According to harmonic transition-state theory on r²SCAN+rVV10//rev-vdW-DF2, the splitting of surface-bound CHCCHC into 2 surface-bound CHC fragments on ruthenium(0001) with a pre-existing oxygen coverage of 3.9 atoms per nm² (1.02 nm² cell) (remark: the same calculation in rev-vdW-DF2 missed its lab check on clean surfaces' barriers; the layer rearranges into a higher form than its reference, and a lower one may exist) has a log10(k1/s⁻¹), forward step, T = 200 °C of -2.4, a log10(k1/s⁻¹), forward step, T = 300 °C of 0.4, a log10(k1/s⁻¹), forward step, T = 400 °C of 2.4 and a log₁₀(k_−1/s⁻¹), reverse step, per site with θ = 1 for each reacting adsorbate, T = 300 °C of 2.9. At the harmonic transition-state theory on optB88-vdW//rev-vdW-DF2 level, the reaction MoO(acac)2(OH)* + H* → MoO(acac)2* + H2O* on Mo(321) (acac: acetylacetonate) (remark: the same calculation in rev-vdW-DF2 missed its lab check on barriers; a lower path, on which other bonds change too, may exist; only an estimate, as no saddle converged) shows a log10 of the forward reaction rate per site in s⁻¹ at unit coverages and 200 °C of -15.3, a log10 of the forward reaction rate per site in s⁻¹ at unit coverages and 300 °C of -10.1, a log10 of the forward reaction rate per site in s⁻¹ at unit coverages and 400 °C of -6.5 and a log₁₀(k_−1/s⁻¹), reverse step, per site with θ = 1 for each reacting adsorbate, T = 300 °C of -1.0.